formula	space group	case	theory	result
TiMoSTe3	P3m1, No. 156	fixed WMoSTe3 cell	PW91	density of states within about 0.2 eV of the Fermi level 0.418 states/eV per atom
La6ZnAlC2 (lanthanum zinc aluminum carbide)	P4/mmm, No. 123	fixed La6ZnInC2 cell	DFT-LDA	density of states within about 0.2 eV of the Fermi level 1.083 states/eV per atom
NaMnAs	P4/nmm	+1.2% biaxial strain in the (110) plane	DFT-LDA	net moment 0.00 μB/atom
CaHfO2F2	R3m, No. 160	[11-20] axis strained uniaxially by -1.6%	PET-OMAD-S (machine-learned potential)	energy relative to the unstrained cell 1.480 meV/atom; uniaxial stress, positive in tension -2.464 GPa
intermetallic TiAl2	Fm-3m, No. 225	-	r2SCAN meta-GGA	lowest optical phonon at the zone centre (negative if imaginary) 238.8 cm⁻¹
Bi2SbAsSe3Te3	-	2D sheet, isotropic in-plane strain of -2%	DFT (PBEsol)	energy relative to the unstrained cell 6.312 meV/atom; mean in-plane stress, positive in tension -1.804 N/m
Mg4IBr7	Cm, No. 8	-	r2SCAN meta-GGA	volume 27.4 Å³/atom
BAlN2	P-4m2	-0.5% biaxial strain in the (001) plane	PET-OMAD-S (machine-learned potential)	energy relative to the unstrained cell 0.606 meV/atom; mean in-plane stress, positive in tension -2.427 GPa